When Mg2CuAlSe4 [I-42m] is calculated with r2SCAN, the volume is 23.8 A^3/atom.
We ran r2SCAN on α-Ga4GeO8 [C2/m] (-3% uniaxial strain along [010]) and found that its elastic strain energy is 10.24 meV per atom and its stress along the uniaxial loading direction (positive for tension) is -9.902 GPa.